DFT results

MS2 predicts that RbCd2Zn2As3 in P-4m2 (remark: doubtful: it includes the strain energy of another functional's geometry) has an enthalpy of formation of -0.21 eV per atom.
r²SCAN+SOC gives CdS (cadmium(II) sulfide) in R3m a hole conductivity effective mass (directional harmonic mean) of 0.407 m0. In the lab, CdS (P63mc) shows a hole mass of 0.8 m_e (300 K).
MACE-MPA-0 (machine-learned potential) gives TiPd2In in P4/mmm an isotropic shear modulus μ (Hill approximation) of 32.22 GPa, a polycrystalline Young's modulus (Hill) of 87.72 GPa, an elastic stiffness constant C11 of 131.5 GPa, an elastic stiffness constant C12 of 104.5 GPa, an elastic stiffness constant C13 of 86.53 GPa and an elastic stiffness constant C33 of 132.1 GPa.
MS2 predicts that Cu2ZnSiS2Se2 in Fmm2 has an electron effective mass of 0.18 m0.
r²SCAN gives KMnVF6 in P312 a unit-cell parameter a of 5.461 angstrom, a lattice constant c of 5.545 angstrom, a calculated density of 3.002 g/cc and an avg. NN distance r_NN of 2.048 angstrom.
PBEsol predicts that infinite-layer LaNiO2 (+2.4% uniaxial strain along [001]) has a magnetic moment per atom of 0.04 μB per atom.
HSE12 gives MnRuZn4 in Immm (remark: not the ground state) a magnetic moment per atom of 0.74 μB per atom.
HSE06 predicts that wurtzite MgTe in P63mc (-4.5% uniaxial strain along [11-20], other dimensions held) has an electron effective mass of 0.18 m0.